First-principles data

| Crystal | Symmetry | Case | Theory | Remark | Energy relative to the ferromagnetic start [meV per Cr atom] |
|---|---|---|---|---|---|
| rubidium silver chromium iodide (Rb2AgCrI6) | P-3m1, #164 | non-spin-polarized | DFT-PBEsol | - | 1757 |
| silver chromium fluoride (AgCrF5) | Immm, #71 | non-spin-polarized | OFR2 | doubtful: it includes the strain energy of another functional's geometry | 1082 |
| cesium lithium chromium hydride (Cs2LiCrH6) | P-3m1, #164 | magnetic moments reversed on every other (10-10) plane | vdW-DF2 | doubtful: it includes the strain energy of another functional's geometry | -0.21 |
| CrPd4Au3 | I4/mmm | no spin | WC | doubtful: it includes the strain energy of another functional's geometry | 834.9 |
| scandium chromium oxide (ScCrO4) | I4_1/amd, #141 | non-spin-polarized | SCAN | doubtful: it includes the strain energy of another functional's geometry | 463.2 |
| niobium chromium carbide (Nb3Cr5C4) | P4mm, #99 | non-spin-polarized | DFT (LDA) | doubtful: it includes the strain energy of another functional's geometry | 2.02 |
| palladium chromium selenide (PdCrSe4) | P2/m, #10 | magnetic moments reversed on every other (010) plane | mBEEF | doubtful: it includes the strain energy of another functional's geometry | 41.99 |
| Cl2 Cr1 F4 La1 | I4/mmm, #139 | magnetic moments reversed on every other (101) plane | PBEsol+U | doubtful: it includes the strain energy of another functional's geometry | -1.28 |
| layered LiCrO2 | R-3m | spins alternating (0001) planes | PBEsol+U | doubtful: it includes the strain energy of another functional's geometry | -0.04 |
| CrPt9Ag2 | P4/mmm | spins alternating (110) planes | DFT (r2SCAN) | doubtful | -26.27 |
| Cd1 Cr1 I1 O6 | P-31c, #163 | magnetic moments reversed on every other (0001) plane | hybrid DFT (HSE06) | doubtful: it includes the strain energy of another functional's geometry | -0.20 |
| chromium bismuth telluride (Cr2BiTe6) | P-31m, #162 | non-spin-polarized | DFT (r2SCAN) | doubtful: it includes the strain energy of another functional's geometry | 1636 |
| Cr-Pt-Au compound CrPt6Au | P4/mmm, #123 | non-spin-polarized | WC | doubtful: it includes the strain energy of another functional's geometry | 375.9 |
| CsRbMgCrH6 | P3m1 | no spin | DFT (LDA) | - | 725.2 |
| sodium chromium hafnium telluride (NaCrHfTe4) | Cm, #8 | non-spin-polarized | DFT (r2SCAN) | - | 2134 |
| CrPd8 | I4/mmm | spins alternating (001) planes | DFT-PBEsol | doubtful | -23.21 |
| chromium aluminum indium selenide (Cr2AlInSe6) | Cm, #8 | non-spin-polarized | DFT (LDA) | doubtful: it includes the strain energy of another functional's geometry | 554.8 |
| Cr4Ge2CN | P-3m1 | no spin | r2SCAN+rVV10 | doubtful: it includes the strain energy of another functional's geometry | 280.4 |
| Ag2 Cr1 F1 Se2 | Pmmn, #59 | magnetic moments reversed on every other (010) plane | WC | doubtful: it includes the strain energy of another functional's geometry | 66.70 |
| Cr-Au-In compound CrAu6In | P4/mmm, #123 | non-spin-polarized | r2SCAN-L | doubtful: it includes the strain energy of another functional's geometry | 2051 |
| chromium gallium nitride (Cr2GaN) | R3m, #160 | magnetic moments reversed on every other (11-20) plane | vdW-DF-C09 | doubtful: it includes the strain energy of another functional's geometry | -37.36 |
| chromium zirconium niobium nitride (CrZr2NbN4) | I-4m2, #119 | magnetic moments reversed on every other (001) plane | DFT (r2SCAN) | doubtful: it includes the strain energy of another functional's geometry | -23.75 |
| chromium zirconium sulfide (Cr2ZrS4) | C2/m, #12 | non-spin-polarized | DFT (LDA) | doubtful: it includes the strain energy of another functional's geometry | -188.0 |
| β-CrPO4 | Cmcm, #63 | non-spin-polarized | WC | doubtful: it includes the strain energy of another functional's geometry | 1406 |